First-principles data

At the ωB97M-V/SMD//B3LYP-D4 with 12 explicit outer waters plus a DLPNO-CCSD(T) correction found without them level, the equilibrium [ScF3(H2O)3](aq) + F⁻(aq) ⇌ [ScF4(H2O)2]⁻(aq) + H2O (remark: the same calculation in ωB97M-V/SMD missed its lab check; the method's mean absolute error on like measurements is 2.3 log units) shows a log10 K_assoc at T = 25 °C of 6.2. According to ωB97M-V/C-PCM//B3LYP-D4 with no outer waters, the reaction of [Cu(H2O)6]²⁺ with C3H4N2 in water to give [Cu(C3H4N2)(H2O)4]²⁺ and 2 H2O (ligand, in any protonation state: imidazole) (remark: the same calculation in ωB97M-V/SMD missed its lab check) has a log10 K_assoc at T = 25 °C of 6.6. According to PBE0-D3(BJ)/SMD//B3LYP-D4 with 12 explicit outer waters, the aqueous equilibrium [Au(SO3)(H2O)]⁻ + SO3²⁻ ⇌ [Au(SO3)2]³⁻ + H2O (ligand, in any protonation state: sulfite) (remark: the same calculation in ωB97M-V/SMD missed its lab check; the method's mean absolute error on like measurements is 2.2 log units) has a log10 K_assoc at T = 25 °C of 9.9. According to PBE0-D3(BJ)/SMD//B3LYP-D4 with no outer waters, the aqueous equilibrium [In(H2O)6]³⁺ + NH3 ⇌ [In(NH3)(H2O)5]³⁺ + H2O (remark: the same calculation in ωB97M-V/SMD missed its lab check; the method's mean absolute error on like measurements is 8.8 log units) has a log10 K_assoc at T = 25 °C of 9.7. According to r2SCAN-D4/SMD//B3LYP-D4 with 12 explicit outer waters, the equilibrium [TiCl4(H2O)2](aq) + Cl⁻(aq) ⇌ [TiCl5(H2O)]⁻(aq) + H2O (remark: the same calculation in ωB97M-V/SMD missed its lab check; the method's mean absolute error on like measurements is 1.9 log units) has a log10 K_assoc at T = 25 °C of -5.2. At the r2SCAN-D4/SMD//B3LYP-D4 with 12 explicit outer waters level, the binding of the CHO2⁻ anion to [Zn(H2O)6]²⁺ yielding [Zn(CHO2)(H2O)5]⁺ + H2O in water (ligand, in any protonation state: formate) (remark: the same calculation in ωB97M-V/SMD missed its lab check; the method's mean absolute error on like measurements is 1.9 log units) shows a log10 K_assoc at T = 25 °C of 2.9. At the r2SCAN-D4/SMD//B3LYP-D4 with no outer waters level, [Pt(H2O)4]²⁺ + C6H5N3 ⇌ [Pt(C6H5N3)(H2O)3]²⁺ + H2O in water (ligand, in any protonation state: benzotriazole) (remark: the same calculation in ωB97M-V/SMD missed its lab check; the method's mean absolute error on like measurements is 8.8 log units) shows a log10 K_assoc at T = 25 °C of 12.5. According to LC-ωPBE-D3(BJ)/SMD//B3LYP-D4 with no outer waters, the aqueous equilibrium [In(NH3)(H2O)5]³⁺ + NH3 ⇌ [In(NH3)2(H2O)4]³⁺ + H2O (remark: the same calculation in ωB97M-V/SMD missed its lab check; the method's mean absolute error on like measurements is 8.8 log units) has a log10 K_assoc at T = 25 °C of 7.0. According to PBE0-D3(BJ)/SMD//B3LYP-D4 with 12 explicit outer waters, the aqueous equilibrium [Ce(H2O)8]³⁺ + H3SiO4⁻ ⇌ [Ce(H3SiO4)(H2O)7]²⁺ + H2O (ligand, in any protonation state: silicate) (remark: the same calculation in ωB97M-V/SMD missed its lab check; the method's mean absolute error on like measurements is 2.2 log units) has a log10 K_assoc at T = 25 °C of 5.1. According to PBE0-D3(BJ)/SMD//B3LYP-D4 with no outer waters, the aqueous equilibrium [Fe(CN)3(H2O)3] + CN⁻ ⇌ [Fe(CN)4(H2O)2]⁻ + H2O (ligand, in any protonation state: cyanide) (remark: the same calculation in ωB97M-V/SMD missed its lab check; the method's mean absolute error on like measurements is 8.8 log units) has a log10 K_assoc at T = 25 °C of 16.1. At the r2SCAN-D4/SMD//B3LYP-D4 with no outer waters level, the aqueous equilibrium [Zn(H2O)6]²⁺ + C3H3N2⁻ ⇌ [Zn(C3H4N2)(OH)(H2O)3]⁺ + 2 H2O (ligand, in any protonation state: pyrazole) (remark: the same calculation in ωB97M-V/SMD missed its lab check; the method's mean absolute error on like measurements is 8.8 log units) shows a log10 K_assoc at T = 25 °C of 13.4. According to ωB97M-V/SMD//B3LYP-D4 with 12 explicit outer waters, the binding of C2H8N2 to [Fe(C2H9N2)(OH)(H2O)4]³⁺ in water to give [Fe(C2H8N2)2(H2O)2]³⁺ and 3 H2O (ligand, in any protonation state: ethylenediamine) (remark: this method missed its lab check; the method's mean absolute error on like measurements is 1.8 log units; a structure keeps a stray imaginary mode) has a log10 K_assoc at T = 25 °C of 9.9 and a ΔrG⦵(25 °C) of -56.3 kJ mol⁻¹. According to r2SCAN-D4/SMD//B3LYP-D4 with no outer waters, the aqueous complexation reaction [In(NH3)2(H2O)4]3+ + NH3 = [In(NH3)3(H2O)3]3+ + H2O (remark: the same calculation in ωB97M-V/SMD missed its lab check; the method's mean absolute error on like measurements is 8.8 log units) has a log10 K_assoc at T = 25 °C of 7.1. At the ωB97M-V/SMD//B3LYP-D4 with 12 explicit outer waters level, the aqueous equilibrium [Cu(NO3)(H2O)3] + NO3⁻ ⇌ [Cu(NO3)2(H2O)2]⁻ + H2O (ligand, in any protonation state: nitrate) (remark: this method missed its lab check; the method's mean absolute error on like measurements is 1.8 log units) shows a log10 K_assoc at T = 25 °C of 0.2 and a ΔrG⦵(25 °C) of -1.0 kJ mol⁻¹. At the PBE0-D3(BJ)/SMD//B3LYP-D4 with no outer waters level, [Al(H2O)6]³⁺(aq) + CHO2⁻(aq) ⇌ [Al(CHO2)(H2O)5]²⁺(aq) + H2O (ligand, in any protonation state: formate) (remark: the same calculation in ωB97M-V/SMD missed its lab check; the method's mean absolute error on like measurements is 8.8 log units) shows a log10 K_assoc at T = 25 °C of 11.6. At the LC-ωPBE-D3(BJ)/SMD//B3LYP-D4 with no outer waters level, [Cu(H3SiO4)(H2O)5]⁺(aq) + H3SiO4⁻(aq) ⇌ [Cu(H3SiO4)2(H2O)4](aq) + H2O (ligand, in any protonation state: silicate) (remark: the same calculation in ωB97M-V/SMD missed its lab check; the method's mean absolute error on like measurements is 8.8 log units) shows a log10 K_assoc at T = 25 °C of 9.2. At the ωB97M-V/SMD//B3LYP-D4 with no outer waters level, aqueous complex formation ([Mn(H2O)6]^2+ + C4H4O6^2- = [Mn(C4H4O6)(H2O)3] + 3 H2O) (ligand, in any protonation state: L-tartrate) (remark: this method missed its lab check; the method's mean absolute error on like measurements is 8.1 log units) shows a log10 K_assoc at T = 25 °C of 9.9 and a ΔrG⦵(25 °C) of -56.7 kJ mol⁻¹. According to ωB97M-V/C-PCM//B3LYP-D4 with no outer waters, the aqueous complexation reaction [Ga(H2O)6]³⁺ + C4H4O4²⁻ = [Ga(C4H4O4)(H2O)5]⁺ + H2O (ligand, in any protonation state: succinate) (remark: the same calculation in ωB97M-V/SMD missed its lab check) has a log10 K_assoc at T = 25 °C of 36.9. At the PBE0-D3(BJ)/SMD//B3LYP-D4 with 12 explicit outer waters level, the aqueous equilibrium [Al(H2O)6]³⁺ + C2H4O7P2⁴⁻ ⇌ [Al(C2H4O7P2)(H2O)4]⁻ + 2 H2O (ligand, in any protonation state: 1-hydroxyethane-1,1-diphosphonate) (remark: the same calculation in ωB97M-V/SMD missed its lab check; the method's mean absolute error on like measurements is 2.2 log units) shows a log10 K_assoc at T = 25 °C of 23.5. According to ωB97M-V/C-PCM//B3LYP-D4 with no outer waters, the aqueous complexation reaction [Ru(H2O)6]³⁺ + C8H4O4²⁻ = [Ru(C8H5O4)(OH)(H2O)4]⁺ + H2O (ligand, in any protonation state: phthalate) (remark: the same calculation in ωB97M-V/SMD missed its lab check) has a log10 K_assoc at T = 25 °C of 42.6. At the ωB97M-V/SMD//B3LYP-D4 with no outer waters level, the aqueous equilibrium [AgCl(H2O)2] + Cl⁻ ⇌ [AgCl2]⁻ + 2 H2O (remark: this method missed its lab check; the method's mean absolute error on like measurements is 8.1 log units) shows a log10 K_assoc at T = 25 °C of 10.8 and a ΔrG⦵(25 °C) of -61.7 kJ mol⁻¹. At the PBE0-D3(BJ)/SMD//B3LYP-D4 with no outer waters level, the complexation equilibrium [Ni(H2O)6]²⁺ + F⁻ ⇌ [NiF(H2O)5]⁺ + H2O in water (remark: the same calculation in ωB97M-V/SMD missed its lab check; the method's mean absolute error on like measurements is 8.8 log units) shows a log10 K_assoc at T = 25 °C of 12.9. At the ωB97M-V/SMD//B3LYP-D4 with no outer waters level, the aqueous equilibrium [Al(C2O4)2(H2O)2]⁻ + C2O4²⁻ ⇌ [Al(C2O4)3]³⁻ + 2 H2O (ligand, in any protonation state: oxalate) (remark: this method missed its lab check; the method's mean absolute error on like measurements is 8.1 log units) shows a log10 K_assoc at T = 25 °C of 15.5 and a ΔrG⦵(25 °C) of -88.6 kJ mol⁻¹. According to r2SCAN-D4/SMD//B3LYP-D4 with no outer waters, [Fe(H2O)6]³⁺(aq) + CHN4⁻(aq) ⇌ [Fe(CH2N4)(OH)(H2O)4]²⁺(aq) + H2O (ligand, in any protonation state: tetrazolate) (remark: the same calculation in ωB97M-V/SMD missed its lab check; the method's mean absolute error on like measurements is 8.8 log units) has a log10 K_assoc at T = 25 °C of 14.9. At the ωB97M-V/SMD//B3LYP-D4 with 12 explicit outer waters level, the formation of [Cu(C6H15NO3)(H2O)]⁺ from [Cu(H2O)4]⁺ and C6H15NO3 in water with loss of 3 H2O (ligand, in any protonation state: triethanolamine) (remark: this method missed its lab check; the method's mean absolute error on like measurements is 1.8 log units) shows a log10 K_assoc at T = 25 °C of 6.7 and a ΔrG⦵(25 °C) of -38.0 kJ mol⁻¹. According to r2SCAN-D4/SMD//B3LYP-D4 with no outer waters, the binding of the HS⁻ anion to [Ni(H2O)6]²⁺ yielding [Ni(HS)(H2O)5]⁺ + H2O in water (ligand, in any protonation state: sulfide) (remark: the same calculation in ωB97M-V/SMD missed its lab check; the method's mean absolute error on like measurements is 8.8 log units) has a log10 K_assoc at T = 25 °C of 12.0. At the PBE0-D3(BJ)/SMD//B3LYP-D4 with 12 explicit outer waters level, aqueous complex formation ([Pd(H2O)4]^2+ + C3H2O4^2- = [Pd(C3H2O4)(H2O)2] + 2 H2O) (ligand, in any protonation state: malonate) (remark: the same calculation in ωB97M-V/SMD missed its lab check; the method's mean absolute error on like measurements is 2.2 log units; a structure keeps a stray imaginary mode) shows a log10 K_assoc at T = 25 °C of 10.7. At the PBE0-D3(BJ)/SMD//B3LYP-D4 with no outer waters level, the complexation equilibrium [CoF(H2O)5]²⁺ + F⁻ ⇌ [CoF2(H2O)4]⁺ + H2O in water (remark: the same calculation in ωB97M-V/SMD missed its lab check; the method's mean absolute error on like measurements is 8.8 log units) shows a log10 K_assoc at T = 25 °C of 19.0. At the r2SCAN-D4/SMD//B3LYP-D4 with 12 explicit outer waters level, the aqueous equilibrium [Zn(H2O)6]²⁺ + NH3 ⇌ [Zn(NH3)(H2O)5]²⁺ + H2O (remark: the same calculation in ωB97M-V/SMD missed its lab check; the method's mean absolute error on like measurements is 1.9 log units) shows a log10 K_assoc at T = 25 °C of 4.9. At the r2SCAN-D4/SMD//B3LYP-D4 with no outer waters level, the aqueous equilibrium [Ce(HO2)(H2O)6]²⁺ + HO2⁻ ⇌ [Ce(HO2)2(H2O)5]⁺ + H2O (ligand, in any protonation state: peroxide) (remark: the same calculation in ωB97M-V/SMD missed its lab check; the method's mean absolute error on like measurements is 8.8 log units; Ce's f orbital was held fixed, which can move it by several kJ/mol) shows a log10 K_assoc at T = 25 °C of 11.5. At the r2SCAN-D4/SMD//B3LYP-D4 with no outer waters level, the aqueous equilibrium [Ru(H2O)6]³⁺ + C6H8N3O2⁻ ⇌ [Ru(C6H8N3O2)(H2O)3]²⁺ + 3 H2O (ligand, in any protonation state: L-histidinate) (remark: the same calculation in ωB97M-V/SMD missed its lab check; the method's mean absolute error on like measurements is 8.8 log units) shows a log10 K_assoc at T = 25 °C of 45.2. According to PBE0-D3(BJ)/SMD//B3LYP-D4 with no outer waters, the aqueous equilibrium [Pd(H2O)4]²⁺ + C6H5N3 ⇌ [Pd(C6H5N3)(H2O)3]²⁺ + H2O (ligand, in any protonation state: benzotriazole) (remark: the same calculation in ωB97M-V/SMD missed its lab check; the method's mean absolute error on like measurements is 8.8 log units) has a log10 K_assoc at T = 25 °C of 9.9.